DFT results

crystal & symmetry & case & method & result \\
\hline
Pt$_{5}$SnSi & P4/mmm & - & PBEsol & near-Fermi-level density of states (DOS, window half-width ≈ 0.2 eV) 0.153 states/eV per atom \\
RbMgZnBO$_{3}$Br$_{2}$ & R3 & - & PBEsol & CBM effective mass 0.44 m0 \\
GaAl$_{2}$P$_{3}$ & I-4m2 & - & LDA & calculated direct gap E$_{g}$,dir 1.711 eV \\
TaMo$_{3}$Se$_{7}$Te & P3m1 & at p = 4.5 GPa & HSE06+D3(BJ) & cell volume per atom 19 Å³/atom \\
K$_{2}$Ag$_{2}$ThS$_{4}$ & C2/m & - & SevenNet-0 (machine-learned potential) & cell volume per atom 26 Å³/atom \\
BiSF & Pnma & - & PET-MAD-S 1.6+D3(BJ) (machine-learned potential) & enthalpy of formation -1.5 eV per atom \\
Ti$_{4}$LiAg & P4/mmm & - & PBEsol & cell volume per atom 17 Å³/atom \\
LaTlSe$_{2}$ & R-3m & at the lattice parameters of SmTlSe$_{2}$ & LDA (VWN) & calculated E$_{g}$ 1.1 eV \\